{"formula": "Cr5Ga", "sg": "P-3m1", "xc": "r2SCAN meta-GGA", "shear modulus of elasticity [GPa]": 112, "Young's modulus E [GPa]": 250}
{"formula": "ScCoGa4", "sg": "Cmcm", "xc": "r2SCAN meta-GGA", "compression modulus [GPa]": 106}
{"formula": "CaRh5P3", "sg": "Cmcm", "case": "(131) slab", "xc": "r2SCAN meta-GGA", "surface energy per unit area [J m-2]": 1.47}
{"formula": "dhcp iron(I) hydride", "sg": "P63/mmc", "xc": "r2SCAN meta-GGA", "mean atomic volume [Å3/atom]": 6.8}
{"formula": "chalcopyrite ZnGeSb2", "sg": "I-42d", "case": "(102) surface", "xc": "r2SCAN meta-GGA", "surface energy per unit area [J m-2]": 0.61}
{"formula": "CsCrF4", "sg": "P-62m", "xc": "r2SCAN+U", "shear modulus of elasticity [GPa]": 22, "Young's modulus E [GPa]": 54}
{"formula": "MnFeAl2", "sg": "P4/mmm", "xc": "r2SCAN meta-GGA", "shear modulus of elasticity [GPa]": 77, "Young's modulus E [GPa]": 189}
{"formula": "beta-Zr2N2S", "xc": "r2SCAN+rVV10", "compression modulus [GPa]": 175}
{"formula": "cubic cobalt zirconium hexafluoride", "xc": "r2SCAN meta-GGA", "computed smallest direct gap [eV]": 1.98}
{"formula": "W4MoO12", "sg": "I4/mmm", "case": "(310) slab", "xc": "r2SCAN meta-GGA", "surface energy per unit area [J m-2]": 1.01}
{"formula": "SrBiMn2O6", "sg": "I4mm", "xc": "r2SCAN meta-GGA", "density [g/cm^3]": 7.19, "formation energy with respect to competing phases [meV atom⁻¹]": 21, "atomisation energy per atom [eV/atom]": 4.91, "DOS(EF) [per eV per atom]": 0.10}
{"formula": "silver aluminum disulfide (AgAlS2)", "sg": "P3m1", "xc": "r2SCAN meta-GGA", "remark": "the crystal is unstable", "decomposition energy for release of solid S [eV per S atom]": 0.49}